r2SCAN+rVV10 gives LaPdSn (P-62m) an E_form of -1.00 eV per atom.

a photodiode's simulation (drift-diffusion, with HSE06's gap and AMSET on r2SCAN's bands) gives YRhO3 (Pnma, orthorhombic) a QE at 193 nm of 100 %.

r2SCAN gives K2Cd3GeAs4 (P-3m1) an E_form of -0.39 eV per atom.

r2SCAN+rVV10 gives Mg2GaSn (Amm2) a crystal density of 4.39 g/cc, a decomposition energy (negative if stable) of 77 meV atom⁻¹, a cohesive energy of 2.66 eV per atom and a density of states at the Fermi level of 0.17 per eV per atom.